We ran transition-state theory on rev-vdW-DF2//r²SCAN+rVV10 on Mo(C6H6)2 adsorbed on a full inhibitor layer of butanethiol (bound by BuSH → C4H9S* + ½ H2; 6.1 per nm²), less one molecule per cell, on bare W(110) (1.48 nm² cell) (remark: not checked against measurements; a structure isn't fully relaxed; the reference layer relaxed to a lower form; with estimated vibrations) and found that its base-10 logarithm of the rate constant for desorption of the intact molecule in s⁻¹ at 150 °C is 12.9. When (2,4-dimethylpentadienyl)(ethylcyclopentadienyl)ruthenium adsorbed on a full inhibitor layer of 3-hexyne (bound by hexyne → C6H9* + ½ H2; 2.7 per nm²) on bare Cu(111) (1.48 nm² cell) is calculated with transition-state theory on r²SCAN+rVV10 (remark: not checked against measurements; with estimated vibrations), the base-10 logarithm of the rate constant for desorption of the intact molecule in s⁻¹ at 150 °C is 12.5. We ran transition-state theory on optB88-vdW//r²SCAN+rVV10 on bis(ethylcyclopentadienyl)ruthenium adsorbed on a full inhibitor layer of hexanethiol (bound by HexSH → C6H13S* + ½ H2; 5.7 per nm²), less one molecule per cell, on clean Ru(0001) surface (1.57 nm² cell) (remark: not checked against measurements; with estimated vibrations) and found that its base-10 logarithm of the rate constant for desorption of the intact molecule in s⁻¹ at 150 °C is 9.4, its base-10 logarithm of the rate constant for desorption of the intact molecule in s⁻¹ at 250 °C is 11.1 and its base-10 logarithm of the rate constant for desorption of the intact molecule in s⁻¹ at 350 °C is 12.2. We ran transition-state theory on optB88-vdW//r²SCAN+rVV10 on dicarbonyl(cyclopentadienyl)(ethyl)ruthenium adsorbed on a full inhibitor layer of acetylacetone (enol) (bound by Hacac → C5H7O2* + ½ H2; 3.4 per nm²), less one molecule per cell, on bare TiN(100) (1.78 nm² cell) (remark: not checked against measurements; its electronic state is in doubt; with estimated vibrations) and found that its base-10 logarithm of the rate constant for desorption of the intact molecule in s⁻¹ at 150 °C is 12.1.